Calculated properties

SnCdAg2Se4 in Pm by r2SCAN -> unit-cell edge length a 7.063 Å, lattice constant b 4.228 Å, lattice parameter c 7.573 Å, β angle of the conventional unit cell 90.44 deg
NiAs-type MgSe in P63/mmc, (11-20) surface, 11.5 Å film by HISS+SOC (remark: doubtful: it includes the strain energy of another functional's geometry) -> surface energy γ 0.63 J m-2
Mo3TiS4Se4 in P3m1, Cl_{S} (site 1 of 4), 1 of 16 replaced by r²SCAN+D3(BJ) -> substitutional energy 0.99 eV
AgSnBi in R-3m, (11-20) surface, 9.0 Å film by SG4 -> DOS near EF (about ±0.2 eV) 0.466 states/eV per atom